DFT results

[PBE] triclinic ordered PtS0.5Se1.5 [P-1] (remark: doubtful: it includes the strain energy of another functional's geometry): configurational energy (P21/m ordering taken as zero) = 1.843 meV atom⁻¹
[PBEsol] Ga4SeS3 [Pm]: theoretical density = 4.094 g cm⁻³, mean nearest-neighbour distance = 2.338 Å, unit-cell edge length b = 3.679 Å, lattice constant c = 9.280 Å, lattice angle β of the conventional cell = 90.73 °, mean distance d_avg of the 4 nearest atoms from the Ga site = 2.381 Å
[PET-MAD-S 1.6 (machine-learned potential)] tetragonal Pb3STe2 [I4/mmm], uniaxially strained by -2.4% along [001]: strain energy Es = 6.959 meV atom⁻¹, uniaxial normal stress (compression negative) = -2.990 GPa
[LAK] Zr4GeSb7 [Pm], +1.6% biaxial strain in the (001) plane: electronic density of states near the Fermi level (within about 0.4 eV) = 0.283 states/eV per atom
[PBEsol] hexagonal PdCoSi [P-62m], ferromagnetic (0001) planes stacked antiferromagnetically: volume per atom = 12.2 A^3/atom
[LDA] HfSnS2Se2, sheet: electronic density of states near the Fermi level (within about 0.2 eV) = 0.195 states/eV per atom
[PBE] monoclinic CrCsP2Se7 [C2], uniaxially strained by +0.5% along [100]: lattice parameter along the a axis = 9.275 Å, unit-cell edge length b = 10.28 Å, lattice constant c = 7.431 Å, theoretical density = 3.787 g cm⁻³, mean nearest-neighbour distance = 2.397 Å, distance from phosphorus to the closest atom in its first coordination shell = 2.209 Å
[PBEsol0] 3C-SiC [F-43m], +3% biaxial strain in (110), no Poisson relaxation: calculated minimum direct band gap = 6.055 eV; vs measured: unstrained SiC (cubic, F-43m): smallest direct gap 6.0 eV (300 K)
[r²SCAN] rhombohedral FeAuOS [R3m], +2.4% biaxial strain in (0001), no Poisson relaxation (remark: doubtful: the average over energy may be far from the value at the Fermi level itself, and can even change the other way): electronic density of states near the Fermi level (within about 0.2 eV) = 0.447 states/eV per atom, mean Fermi speed = 3.158 10⁵ m/s, spin polarization P close to the Fermi level = -38.49 %
[PET-MAD-S 1.6+D3(BJ) (machine-learned potential)] monoclinic In2AgNaS4 [C2/m] (remark: without LO-TO splitting): top zone-centre optical mode = 297 cm⁻¹
[revTPSS] tetragonal Si5C [I-4m2], +2% uniaxial deformation along [001], cell otherwise fixed: calculated VBM–CBM gap = 0.00 eV
[LDA (VWN)] orthorhombic IrPtGeSi [Pmn21]: electronic density of states near the Fermi level (within about 0.2 eV) = 0.144 states/eV per atom
[PBE] TaPtSi [F-43m], at 16 GPa: electronic density of states near the Fermi level (within about 0.2 eV) = 1.110 states/eV per atom, mean Fermi speed = 2.797 10⁵ m/s
[RPBE+D3] nevskite (BiSe) (remark: doubtful: it includes the strain energy of another functional's geometry): heat of formation = -0.33 eV/atom; vs measured: formation enthalpy -44 kJ/mol, or -0.228 eV/atom (298.15 K, solution calorimetry)
[MS2] GeSb2Te4, freestanding sheet, biaxial in-plane strain ε = +0.75% (remark: doubtful): conduction band minimum below the vacuum level = 4.82 eV
[PBE] orthorhombic Zn6MgO7 [Imm2], +3% isotropic strain within the (001) plane: calculated minimum direct band gap = 0.814 eV
[MS2] cubic Mn2IrFe [Fm-3m], uniaxially strained by -0.5% along [001]: electronic density of states near the Fermi level (within about 0.2 eV) = 0.596 states/eV per atom, mean Fermi speed = 3.888 10⁵ m/s, spin polarization P close to the Fermi level = 83.58 %, maximum site-projected spin moment = 3.240 μ_B
[r²SCAN] AuCu3-type Pd3Mg: electronic density of states near the Fermi level (within about 0.2 eV) = 0.872 states/eV per atom, mean Fermi speed = 3.364 10⁵ m/s
[PBEsol] rhombohedral ordered Sc0.5In0.5N [R-3m], -2.4% isotropic strain within the (0001) plane (remark: doubtful): strain energy Es = 20.31 meV atom⁻¹
[WC] CdAl4O7 [C2/c], +2.4% uniaxial strain along [100] (remark: doubtful): harmonic mean of the directional hole effective masses = 1.454 m₀
[MACE-MPA-0 (machine-learned potential)] AgCo [R-3m]: volume per atom = 14.6 A^3/atom
[PBEsol] β′-ZnAg: electronic density of states near the Fermi level (within about 0.2 eV) = 0.240 states/eV per atom, mean Fermi speed = 14.15 10⁵ m/s
[PET-OMat-S (machine-learned potential)] In3BAs4 [Pm]: heat of formation = 0.01 eV/atom
[HSE06] triclinic LiH4CoO4 [P-1]: calculated minimum direct band gap = 4.363 eV